gaseous Hf(OEt)3, name: triethoxohafnium / binary-encounter-Bethe (BEB) theory on Hartree-Fock orbitals with an ωB97M-V threshold (remark: not checked against measurements; Hartree-Fock's electronic state may differ from DFT's) / electron-impact TICS at 8 eV: 0.518 Å² / electron-impact TICS at 10 eV: 0.995 Å² / electron-impact TICS at 12 eV: 1.48 Å² / electron-impact TICS at 15 eV: 3.42 Å² / electron-impact TICS at 20 eV: 8.34 Å² / electron-impact TICS at 30 eV: 16.1 Å²
Si(100)-(2×1) with mixed OH/H termination (one OH and one H on every dimer, all OH on a common side of the row) in which 3.4 OH/nm² have been swapped for F, surface unit cell of 1.18 nm² / r²SCAN+rVV10 / average Bader charge, before surface modification, on surface Si atoms that receive 1 added F: 0.78 e / q_Si from Bader analysis, averaged over surface Si with 1 bonded added F, after modification: 0.83 e / starting mean length of the surviving Si–Si back bonds at surface Si to which 1 added F will be bonded: 2.378 angstrom / mean d(Si–Si) of intact back bonds, post-modification, surface Si with 1 added F: 2.375 angstrom
4H-silicon carbide, N interstitial defect (Nᵢ), 4H polytype, charge 0, spin 1/2, about Cs symmetry, nucleus: Si with 4 C at 1.79 to 1.88 Å, 1.79 Å from the atom with the most spin, mean of 2 alike / r²SCAN on HSE06 geometries (remark: the isotropic part lacks core polarization) / ²⁹Si a_iso: 37.3 MHz / axial component b of the ²⁹Si hyperfine tensor (A∥ = a + 2b): 1.11 MHz
reaction Mo(EtCp)* → Mo(cyclo[C(CH2CH2)CHCHCHCH])* + H* on Mo(110) / harmonic transition-state theory on r²SCAN+rVV10//rev-vdW-DF2 (remark: the same calculation in rev-vdW-DF2 missed its lab check on barriers) / log10 kf(200 °C) in s⁻¹: 6.1 / log10 kf(300 °C) in s⁻¹: 7.2 / log10 kf(400 °C) in s⁻¹: 8.0 / base-10 logarithm of the per-site reverse rate constant in s⁻¹ at 300 °C and unit coverages: 1.7
gaseous Hf(NMe2)3(OiPr)⁺, doublet, cation of: tris(dimethylamido)(isopropoxo)hafnium / ωB97X-D3(BJ) / highest Hirshfeld spin population ρ_spin on a single NMe₂ ligand: 0.92 / Hirshfeld spin population on the isopropoxide ligand: 0.00
amorphous In-Ga-Zn oxide (In:Ga:Zn = 3:1:2), O atom (bonded to 1 In and 3 Zn; 3.86 Å from the defect) at an O vacancy holding two H (charge +2; as one H on metal and a hydroxyl; the missing O was bonded to 2 In and 1 Ga; nearest metals Ga at 1.8 Å, In at 2.2 Å, In at 2.4 Å, Ga at 3.4 Å and Zn at 3.5 Å) / r²SCAN (remark: not checked against measurements; a learned potential made the glass; without the cell's charged background, about 0.2 eV higher per unit of positive charge; with the core hole its sign may differ) / initial-state O 1s core-level shift (CLS) from the mean O binding energy in the defect-free film: 0.38 eV / initial-state O 1s core-level binding energy shift relative to the same atom in the defect-free structure: 0.23 eV
unsupported 6-cation-layer ZrO₂ (001) slab cleaved from the monoclinic P21/c phase, before adsorption / HSE06 on r²SCAN+rVV10 geometries (remark: not checked against measurements; the k-mesh can miss a band edge) / depth of the bulk conduction band minimum below the mean vacuum level of the two faces: 3.10 eV
orthorhombic antipolar Hf₀.₂₅Zr₀.₇₅O₂ (space group No. 61, Pbca) containing germanium on 6.25% of its cation sites, stress-free, Zr₂₃Hf₇Ge₂O₆₄ SQS supercell, one configuration / HSE06 on r²SCAN+rVV10 geometries (remark: not checked against measurements) / relative energy with respect to the ferroelectric Pca2_1 phase: 25.0 meV per formula unit
clean Ge(001) 2×1, reaction SiH2Cl2(g) → SiHCl2* + H* (dissociative adsorption; SiHCl2 goes to the Ge atom and H to the Si atom) at the two atoms of one dimer (bare Ge and bare Si), surface cell area 2.56 nm² / transition-state theory on rev-vdW-DF2//r²SCAN+rVV10 (remark: r2SCAN+rVV10 missed its lab check on barriers) / log10 of the gas-surface reaction rate in s⁻¹ per free site at a reactant gas pressure of 1 Torr and 300 °C: 0.3 / log10 of the gas-surface reaction rate in s⁻¹ per free site at a reactant gas pressure of 1 Torr and 400 °C: 0.5 / log10 of the gas-surface reaction rate in s⁻¹ per free site at a reactant gas pressure of 1 Torr and 500 °C: 0.7 / log10[k(300 °C)/s⁻¹], starting from the adsorbed state: 8.2 / log10[k(400 °C)/s⁻¹], starting from the adsorbed state: 8.8 / log10[k(500 °C)/s⁻¹], starting from the adsorbed state: 9.3
β-gallium oxide, Cu-on-Ga substitution (Cu(Ga)), charge +1, spin 3/2, on the Ga site with 6 O at a mean 2.00 Å, about Cs symmetry, nucleus: O with 2 Ga at 1.93 Å and 1 Cu at 2.03 Å, 2.03 Å from the atom with the most spin / HSE / Np↑ − Np↓ in the atom's PAW sphere: 0.561 electrons
one Cl atom replacing one O atom in amorphous In-Ga oxide (In:Ga atomic ratio 1:2), O site originally coordinated by Ga (1.82 Å) and two In (2.10, 2.21 Å), EF at the CBM, referenced to ½Cl₂ and ½O₂ / HSE (remark: a learned potential made the glass; not checked against measurements; one site in one model; includes a lasting rearrangement of the glass) / defect formation energy, q = -1: 2.54 eV
an O vacancy with added H near the interface of SiO2 on the polar faces of 4H-SiC, 0.9 Å into the amorphous SiO2 from interface 1, the Si face, (0001), of 4H-SiC against SiO2 / HISS (remark: one site in one model; the passivant doesn't stay bonded at the defect; not checked against measurements) / binding energy of H relative to a free H atom (positive if bound), charge state +2 before and after binding: 1.60 eV / binding energy of H relative to a free H atom (positive if bound), charge state 0 before and after binding: 2.30 eV / binding energy relative to an isolated H atom with the Fermi level at the conduction band minimum of 4H-SiC (positive = bound): 2.90 eV